DFT results

Crystal; System; Method; Remark; Result
silicon-assisted abstraction MoI4* + Si* → MoI3* + SiI* on Mo(110) precovered with 10.7 Si per nm²; cell cross-section 1.12 nm^2; harmonic transition-state theory on optB88-vdW//rev-vdW-DF2; "the same calculation in rev-vdW-DF2 missed its lab check on clean surfaces' barriers; an adsorbed state may be short-lived; a lower path, on which other bonds change too, may exist; may be too fast, as any rise to the separated fragments isn't counted"; "log10 of the forward rate constant in s⁻¹ (200 °C, per site at unit coverages) 5.3; log10 of the forward rate constant in s⁻¹ (300 °C, per site at unit coverages) 6.5; log10 of the forward rate constant in s⁻¹ (400 °C, per site at unit coverages) 7.4"
CH3CH2CH2* → CH3CH2CH* + H* on Ir(100); -; harmonic transition-state theory on r²SCAN+rVV10//rev-vdW-DF2; the same calculation in rev-vdW-DF2 missed its lab check on barriers; "log10 of the forward rate constant in s⁻¹ (200 °C) 13.0; log10 of the forward rate constant in s⁻¹ (300 °C) 13.1; log10 of the forward rate constant in s⁻¹ (400 °C) 13.1; log10 of the backward rate constant in s⁻¹ (300 °C, per site at unit coverages) 7.1"
reaction SiH* → H* + Si* on Si-terminated Mo3Si(110) precovered with 5.9 O per nm²; cell cross-section 1.35 nm^2; harmonic transition-state theory on optB88-vdW//rev-vdW-DF2; "the same calculation in rev-vdW-DF2 missed its lab check on clean surfaces' barriers; the layer rearranges into a higher form than its reference, and a lower one may exist"; "log10 of the forward rate constant in s⁻¹ (200 °C) 7.9; log10 of the forward rate constant in s⁻¹ (300 °C) 8.8; log10 of the forward rate constant in s⁻¹ (400 °C) 9.4; log10 of the backward rate constant in s⁻¹ (300 °C, per site at unit coverages) 9.8"
NH3* dissociation to NH2* + H* on the RuAl(110) surface exposing both Al and Ru; -; harmonic transition-state theory on r²SCAN+rVV10//rev-vdW-DF2; "the same calculation in rev-vdW-DF2 missed its lab check on barriers; the slab's lower magnetic state isn't used"; "log10 of the forward rate constant in s⁻¹ (200 °C) 1.1; log10 of the forward rate constant in s⁻¹ (300 °C) 3.0; log10 of the forward rate constant in s⁻¹ (400 °C) 4.3; log10 of the backward rate constant in s⁻¹ (300 °C, per site at unit coverages) -0.1; log10 of the reaction probability per collision from the gas (300 °C) -2.7"
adsorbed SiCl4 → adsorbed SiCl3 + adsorbed Cl on Co/Si-terminated CoSi(100) bearing 3.2 Me-amd ligands per nm²; 1.56 nm² cell, Me-amd: N,N'-dimethylacetamidinate; harmonic transition-state theory on RPBE//rev-vdW-DF2; "the layer has a lower arrangement that the search missed; the barrier may be too low, as DFT didn't follow the whole path; a lower path may have been missed; may be too fast, as any rise to the separated fragments isn't counted"; "log10 of the forward rate constant in s⁻¹ (200 °C) -3.7; log10 of the forward rate constant in s⁻¹ (300 °C) -0.8; log10 of the forward rate constant in s⁻¹ (400 °C) 1.2"
SiCl4* dissociation to SiCl3* + Cl* on the (100) face of Ni-terminated δ-Ni2Si, axes chosen so that b < a < c, carrying 7.6 O per nm²; cell cross-section 1.05 nm^2; harmonic transition-state theory on r²SCAN+rVV10//rev-vdW-DF2; "the same calculation in rev-vdW-DF2 missed its lab check on clean surfaces' barriers; the surface itself rearranges; the layer rearranges into a lower form than its reference; the layer has a lower arrangement that the search missed; counts from the reactant's rearranged layer; may include a further rebuilding of the surface"; "log10 of the forward rate constant in s⁻¹ (200 °C) 4.3; log10 of the forward rate constant in s⁻¹ (300 °C) 5.6; log10 of the forward rate constant in s⁻¹ (400 °C) 6.6"
surface step Si3H8* → SiH3SiH2* + SiH3* on Si-terminated tetragonal MoSi2(112) with a preadsorbed F coverage of 14.5 nm⁻²; cell cross-section 1.24 nm^2; harmonic transition-state theory on rev-vdW-DF2; "this method missed its lab check on clean surfaces' barriers; the surface itself rearranges; the layer rearranges into a lower form than its reference; the layer has a lower arrangement that the search missed; counts from the reactant's rearranged layer; may include a further rebuilding of the surface; no saddle, and the path may rise further"; "log10 of the forward rate constant in s⁻¹ (200 °C) -12.4; log10 of the forward rate constant in s⁻¹ (300 °C) -7.7; log10 of the forward rate constant in s⁻¹ (400 °C) -4.4"
reaction Ni(EtCp)2* → Ni(EtCp)* + (EtCp)* on Al/Ni-terminated NiAl(110) precovered with 1.8 CH3CH(CH2)CH3 per nm²; cell cross-section 1.64 nm^2; harmonic transition-state theory on optB88-vdW//rev-vdW-DF2; "the same calculation in rev-vdW-DF2 missed its lab check on clean surfaces' barriers; DFT didn't follow the whole path; may be too fast, as any rise to the separated fragments isn't counted"; "log10 of the forward rate constant in s⁻¹ (200 °C) 4.4; log10 of the forward rate constant in s⁻¹ (300 °C) 5.9; log10 of the forward rate constant in s⁻¹ (400 °C) 7.0; log10 of the reaction probability per collision from the gas (300 °C, if the layer doesn't block it) -1.4"
I* + NH3* → HI* + NH2* on Al-terminated Ni2Al3(10-11); -; harmonic transition-state theory on RPBE//rev-vdW-DF2; "the path's real top is probably higher; only an estimate, as no saddle converged"; "log10 of the forward rate constant in s⁻¹ (200 °C, per site at unit coverages) -6.0; log10 of the forward rate constant in s⁻¹ (300 °C, per site at unit coverages) -2.6; log10 of the forward rate constant in s⁻¹ (400 °C, per site at unit coverages) -0.1; log10 of the backward rate constant in s⁻¹ (300 °C, per site at unit coverages) 8.2"
the reaction RhCl(PF3)2* → Rh(PF3)2* + Cl* on Rh(111) precovered with 7.6 CO per nm²; 1.57 nm² cell; harmonic transition-state theory on RPBE//rev-vdW-DF2; may be too fast, as any rise to the separated fragments isn't counted; "log10 of the forward rate constant in s⁻¹ (200 °C) 10.7; log10 of the forward rate constant in s⁻¹ (300 °C) 11.1; log10 of the forward rate constant in s⁻¹ (400 °C) 11.3; log10 of the reaction probability per collision from the gas (300 °C, if the layer doesn't block it) -9.0"
the reaction CH2* → CH* + H* on Al/Cu-terminated θ-CuAl2(101); -; harmonic transition-state theory on r²SCAN+rVV10//rev-vdW-DF2; the same calculation in rev-vdW-DF2 missed its lab check on barriers; "log10 of the forward rate constant in s⁻¹ (200 °C) 2.3; log10 of the forward rate constant in s⁻¹ (300 °C) 4.2; log10 of the forward rate constant in s⁻¹ (400 °C) 5.5; log10 of the backward rate constant in s⁻¹ (300 °C, per site at unit coverages) 5.8"
elementary step *WCl5 + *AlH3 → *AlH3Cl + *WCl4 on the W(110) surface; -; harmonic transition-state theory on rev-vdW-DF2; "this method missed its lab check on barriers; close to its periodic image, so may depend on the cell's size; only an estimate, as no saddle converged"; "log10 of the forward rate constant in s⁻¹ (200 °C, per site at unit coverages) 11.0; log10 of the forward rate constant in s⁻¹ (300 °C, per site at unit coverages) 11.1; log10 of the forward rate constant in s⁻¹ (400 °C, per site at unit coverages) 11.3; log10 of the backward rate constant in s⁻¹ (300 °C, per site at unit coverages) 4.1"
splitting of chemisorbed Pt(PF3) into a platinum adatom and adsorbed PF3 on Pt(111); -; harmonic transition-state theory on RPBE//rev-vdW-DF2; -; "log10 of the forward rate constant in s⁻¹ (200 °C) 3.4; log10 of the forward rate constant in s⁻¹ (300 °C) 5.0; log10 of the forward rate constant in s⁻¹ (400 °C) 6.1; log10 of the backward rate constant in s⁻¹ (300 °C, per site at unit coverages) 9.7"
Al(C2H5)3* + ZrCl4* → Al(C2H5)3Cl* + ZrCl3* on the Al-terminated D023 ZrAl3(110) surface; -; harmonic transition-state theory on optB88-vdW//rev-vdW-DF2; "the same calculation in rev-vdW-DF2 missed its lab check on barriers; further bonds break past the saddle"; "log10 of the forward rate constant in s⁻¹ (200 °C, per site at unit coverages) -1.1; log10 of the forward rate constant in s⁻¹ (300 °C, per site at unit coverages) 1.4; log10 of the forward rate constant in s⁻¹ (400 °C, per site at unit coverages) 3.2; log10 of the backward rate constant in s⁻¹ (300 °C, per site at unit coverages) 6.8"
Hf(NH3)Cl4* fragmentation step giving HfCl4* + NH3* on a HfN(100) slab with an Hf/N mixed termination; -; harmonic transition-state theory on optB88-vdW//rev-vdW-DF2; "the same calculation in rev-vdW-DF2 missed its lab check on barriers; no saddle was found on the path"; "log10 of the forward rate constant in s⁻¹ (200 °C) 4.0; log10 of the forward rate constant in s⁻¹ (300 °C) 6.3; log10 of the forward rate constant in s⁻¹ (400 °C) 7.9; log10 of the backward rate constant in s⁻¹ (300 °C, per site at unit coverages) 6.9"
reaction Ti(N(CH3)2)2Cl2* + H* → Ti(N(CH3)2)Cl2* + HN(CH3)2* on Si/Ti-terminated Ti5Si3(0001); -; harmonic transition-state theory on r²SCAN+rVV10//rev-vdW-DF2; "the same calculation in rev-vdW-DF2 missed its lab check on barriers; run without spin, with rev-vdW-DF2's change with spin added; the program warned about an electronic state; the barrier may be far too high, as the path may not begin at the reactant's lowest pose"; "log10 of the forward rate constant in s⁻¹ (200 °C, per site at unit coverages) -9.2; log10 of the forward rate constant in s⁻¹ (300 °C, per site at unit coverages) -5.2; log10 of the forward rate constant in s⁻¹ (400 °C, per site at unit coverages) -2.3; log10 of the backward rate constant in s⁻¹ (300 °C, per site at unit coverages) 1.1"
reaction Ru(dmbd)(CO)3* → Ru(CO)3* + dmbd* on Ru(10-15) precovered with 11.8 H per nm²; 1.69 nm² cell, dmbd: 2,3-dimethylbutadiene; harmonic transition-state theory on rev-vdW-DF2; "this method missed its lab check on clean surfaces' barriers; an adsorbed state may be short-lived; it may split as it lands; DFT didn't follow the whole path; may be too fast, as any rise to the separated fragments isn't counted"; "log10 of the forward rate constant in s⁻¹ (200 °C) 4.4; log10 of the forward rate constant in s⁻¹ (300 °C) 5.6; log10 of the forward rate constant in s⁻¹ (400 °C) 6.5"
H2(ads) → 2 H(ads) on Al/Ir-terminated IrAl(110), CH3 precoverage 8.8 nm⁻²; cell cross-section 1.02 nm^2; harmonic transition-state theory on rev-vdW-DF2; "this method missed its lab check on clean surfaces' barriers; the barrier may be too low, as DFT didn't follow the whole path"; "log10 of the forward rate constant in s⁻¹ (200 °C) -4.2; log10 of the forward rate constant in s⁻¹ (300 °C) -1.9; log10 of the forward rate constant in s⁻¹ (400 °C) -0.2; log10 of the backward rate constant in s⁻¹ (300 °C, per site at unit coverages) -3.8; log10 of the reaction probability per collision from the gas (300 °C, if the layer doesn't block it) -13.5"
dissociation of adsorbed Al(CH3CH(CH2)CH3)2I into adsorbed Al(CH3CH(CH2)CH3)2 and I on Al-terminated Al3Ti(110); -; harmonic transition-state theory on optB88-vdW//rev-vdW-DF2; "the same calculation in rev-vdW-DF2 missed its lab check on barriers; no saddle, as the path falls straight to the products; further bonds break past the saddle"; "log10 of the forward rate constant in s⁻¹ (200 °C) 12.3; log10 of the forward rate constant in s⁻¹ (300 °C) 12.3; log10 of the forward rate constant in s⁻¹ (400 °C) 12.3; log10 of the backward rate constant in s⁻¹ (300 °C, per site at unit coverages) 9.8"
the reaction SiH3N(CH3)2* → SiH2N(CH3)2* + H* on Si-terminated CoSi2(111) precovered with 1.8 PF3 per nm²; 1.12 nm² cell; harmonic transition-state theory on rev-vdW-DF2; "this method missed its lab check on clean surfaces' barriers; may be too fast, as any rise to the separated fragments isn't counted"; "log10 of the forward rate constant in s⁻¹ (200 °C) 8.2; log10 of the forward rate constant in s⁻¹ (300 °C) 9.0; log10 of the forward rate constant in s⁻¹ (400 °C) 9.5"
surface reaction Hf(CH3O)(CH3)* → Hf(CH3)* + CH3O* on the Si termination of HfSi(210) indexed with b < c < a; -; harmonic transition-state theory on RPBE//rev-vdW-DF2; -; "log10 of the forward rate constant in s⁻¹ (200 °C) -2.5; log10 of the forward rate constant in s⁻¹ (300 °C) 0.2; log10 of the forward rate constant in s⁻¹ (400 °C) 2.1; log10 of the backward rate constant in s⁻¹ (300 °C, per site at unit coverages) 7.2"
the reaction SiH3CH3* → SiH2CH3* + H* on Si-terminated NbSi2(10-12) precovered with 16.3 F per nm²; 1.53 nm² cell; harmonic transition-state theory on rev-vdW-DF2; "this method missed its lab check on clean surfaces' barriers; the surface itself rearranges; it may split as it lands; the layer has a lower arrangement that the search missed; the layer rearranges into a higher form than its reference, and a lower one may exist; may include a further rebuilding of the surface"; "log10 of the forward rate constant in s⁻¹ (200 °C) -4.6; log10 of the forward rate constant in s⁻¹ (300 °C) -1.8; log10 of the forward rate constant in s⁻¹ (400 °C) 0.1"
decomposition of ScI3* to ScI2* + I* over Al/Sc-terminated Al3Sc(111) in the presence of coadsorbed CH3CH(CH2)CH3 (3.4 nm⁻²); cell cross-section 1.16 nm^2; harmonic transition-state theory on optB88-vdW//rev-vdW-DF2; "the same calculation in rev-vdW-DF2 missed its lab check on clean surfaces' barriers; the layer rearranges into a higher form than its reference, and a lower one may exist; the barrier may be too high, as the path starts above the reactants' lowest state; the saddle has no imaginary mode on a rigid slab; may be too fast, as any rise to the separated fragments isn't counted"; "log10 of the forward rate constant in s⁻¹ (200 °C) 7.6; log10 of the forward rate constant in s⁻¹ (300 °C) 8.4; log10 of the forward rate constant in s⁻¹ (400 °C) 9.0"
Cp–SiCl3 bond breaking, cyclo[CH(SiCl3)CHCHCHCH]* → (Cp)* + SiCl3*, on Si/Ti-terminated C54 TiSi2 (131) (lattice parameters a < b < c); -; harmonic transition-state theory on rev-vdW-DF2; this method missed its lab check on barriers; "log10 of the forward rate constant in s⁻¹ (200 °C) 9.8; log10 of the forward rate constant in s⁻¹ (300 °C) 10.5; log10 of the forward rate constant in s⁻¹ (400 °C) 11.0; log10 of the backward rate constant in s⁻¹ (300 °C, per site at unit coverages) -9.3; log10 of the reaction probability per collision from the gas (300 °C) 0.0"
the reaction Si3H8* → SiH3SiH2SiH2* + H* on Si-terminated MnP-type RhSi(011) (axes b < a < c) precovered with 12.6 Si per nm²; 1.58 nm² cell; harmonic transition-state theory on RPBE//rev-vdW-DF2; "the search may have missed a lower arrangement of the layer; the reactant is unbound in this method, so this means little"; "log10 of the forward rate constant in s⁻¹ (200 °C) 8.3; log10 of the forward rate constant in s⁻¹ (300 °C) 8.9; log10 of the forward rate constant in s⁻¹ (400 °C) 9.3"
SiCl4* dissociation to SiCl3* + Cl* over Si-precovered, Si-terminated NiSi2(111) (15.6 adatoms/nm²); cell cross-section 1.15 nm^2; harmonic transition-state theory on RPBE//rev-vdW-DF2; "may be too fast, as any rise to the separated fragments isn't counted; the reactant is unbound in this method, so this means little"; "log10 of the forward rate constant in s⁻¹ (200 °C) 1.5; log10 of the forward rate constant in s⁻¹ (300 °C) 3.4; log10 of the forward rate constant in s⁻¹ (400 °C) 4.7"
ligand-dissociation step Co(cyclo[CCHCHCHCH])(CO)2* ⟶ Co(CO)2* + cyclo[CCHCHCHCH]* at the Co(0001) surface; -; harmonic transition-state theory on optB88-vdW//rev-vdW-DF2; "the same calculation in rev-vdW-DF2 missed its lab check on barriers; a ligand is bound by another atom than usual; an adsorbate's ring lies on the surface, and has nearly left its metal"; "log10 of the forward rate constant in s⁻¹ (200 °C) 4.0; log10 of the forward rate constant in s⁻¹ (300 °C) 5.5; log10 of the forward rate constant in s⁻¹ (400 °C) 6.6"
dissociation of adsorbed H2 into 2 adsorbed H on Al/Rh-terminated RhAl(110) precovered with H at 13.8 atoms/nm²; cell cross-section 1.01 nm^2; harmonic transition-state theory on rev-vdW-DF2; "this method missed its lab check on clean surfaces' barriers; getting through the layer probably has a higher barrier"; "log10 of the forward rate constant in s⁻¹ (200 °C) 8.5; log10 of the forward rate constant in s⁻¹ (300 °C) 8.7; log10 of the forward rate constant in s⁻¹ (400 °C) 8.8; log10 of the backward rate constant in s⁻¹ (300 °C, per site at unit coverages) 11.7; log10 of the reaction probability per collision from the gas (300 °C, if the layer doesn't block it) -2.7"
WO2Cl2(ads) → WO2Cl(ads) + Cl(ads) on WSi2(112) (tetragonal, Si termination, W precoverage 18.5 nm⁻²); cell cross-section 1.24 nm^2; harmonic transition-state theory on optB88-vdW//rev-vdW-DF2; "the same calculation in rev-vdW-DF2 missed its lab check on clean surfaces' barriers; the surface itself rearranges; an adsorbed state may be short-lived; it may split as it lands; the layer is metastable; may be too fast, as any rise to the separated fragments isn't counted"; "log10 of the forward rate constant in s⁻¹ (200 °C) 9.1; log10 of the forward rate constant in s⁻¹ (300 °C) 9.8; log10 of the forward rate constant in s⁻¹ (400 °C) 10.3"